First-principles data

a (1 0 1)-oriented PdPt₂F₉ surface [C2, monoclinic] (terminated by PtF₂ over F, from the bulk band edges) was studied in HSE, where its EA equals 7.53 eV.

Within HSE, a (112̄0)-oriented MgSc₂SnO₆ surface [R3, rhombohedral] (terminated by O over 2 O, from the bulk band edges) is found to have an EA of 2.78 eV.

a (101̄0)-oriented LaAlH₆ surface [R3̄m, rhombohedral] (terminated by H over 2 H and LaAl, from the bulk band edges) was studied in r²SCAN, where its EA equals 3.14 eV.

a (1 0 0)-oriented Sn₂Se₃S surface [P1̄, triclinic] (terminated by 3 Se over S, from the bulk band edges) was studied in r2SCAN+rVV10, where its EA equals 5.66 eV.

a (0 0 1)-oriented MgGa₂SnAs₄ surface [I4̄2m, tetragonal] (terminated by half a plane of Ga over 2 As, from the bulk band edges) was studied in HSE, where its EA equals 4.05 eV.

a (0 0 1)-oriented CaV₃O₈ surface [C2/m, monoclinic] (terminated by half a plane of Ca over O, from the bulk band edges) was studied in r2SCAN+U, where its EA equals 4.21 eV.

The (0 0 1) surface plane of usovite (Ba₂CaMgAl₂F₁₄) (terminated by F over Mg, from the bulk band edges) was studied in HSE, where its EA equals 0.37 eV.

Within HSE, a (1 0 0)-oriented BaSrHfSnO₆ surface [F4̄3m, cubic] (terminated by HfSnO₄ over BaSrO₂, from the bulk band edges) is found to have an EA of 0.56 eV.